First-principles data

## Ir(111) (clean surface), Mg atom (in C5H5Mg; bonded to 5 C, and to 3 Ir of the surface) of reacted MgCp2 (split into C5H5Mg (on Ir) and C5H5 (on Ir)), coverage 0.98 per nm²
RPBE ΔSCF on r2SCAN+rVV10 geometries results
remark: not checked against measurements; other products may be lower
core-level Mg 2p3/2 binding-energy shift (relative to Mg bonded to 10 C in gaseous MgCp2, after adding the adsorbate-free surface's work function): -1.61 eV

## clean MgO(100), surface Mg atom (bonded to 5 O, and to F of the adsorbate; 2.2 Å below the adsorbate-free surface's top heavy atom; one of 2 alike) beside reacted hexafluorobutadiene (split into C4F5 (on Mg and O) and F (on Mg)), coverage 0.71 per nm²
r2SCAN ΔSCF on r2SCAN+rVV10 geometries results
remark: its lab check passed, but had no case like this; other products may be lower
Mg 2p3/2 BE shift from the substrate signal: 0.40 eV
Mg 2p3/2 core-level shift excluding final-state screening, relative to the same line of the substrate: 0.34 eV
Mg 2p3/2 core-level shift from the substrate line (final-state part only): 0.06 eV

## Mo(110) (clean surface), Mg atom (bonded to 4 C, and to 3 Mo of the surface) of intact adsorbed MgCp2, coverage 0.89 per nm²
RPBE ΔSCF on r2SCAN+rVV10 geometries results
remark: not checked against measurements; partly dissociated, with a bond stretched by over 18%
core-level Mg 2p3/2 binding-energy shift (relative to Mg bonded to 10 C in gaseous MgCp2, after adding the adsorbate-free surface's work function): -2.31 eV

## bare Ge(100) in the p(2×2) buckled-dimer reconstruction, Mg atom (bonded to 7 C, and to Ge of the surface) of intact adsorbed MgCp2, coverage 0.78 per nm²
r2SCAN ΔSCF on r2SCAN+rVV10 geometries results
remark: not checked against measurements; partly dissociated, with a bond stretched by over 18%
core-level shift ΔEB of Mg 2p3/2 referenced to Mg bonded to 10 C in isolated Cp2Mg molecules: -1.36 eV
initial-state part of the Mg 2p3/2 shift (relative to Mg bonded to 10 C in gaseous MgCp2): 0.74 eV
final-state (screening) part of the Mg 2p3/2 shift (relative to Mg bonded to 10 C in gaseous MgCp2): -2.10 eV